DFT results

Formula, Functional, Remark, Thermochemical threshold energy at 0 K [eV]
gas-phase dissociative electron attachment e⁻ + SiCl2(NEtMe) → SiCl(NEtMe) + Cl⁻, r²SCAN-D4//ωB97X-D3(BJ), not checked against measurements, -0.60
dissociative ionization of gas-phase Si(O)H(OH) by electron impact to give SiH(OH)⁺ + O + 2e⁻, ωB97M-V//ωB97X-D3(BJ), not checked against measurements, 14.92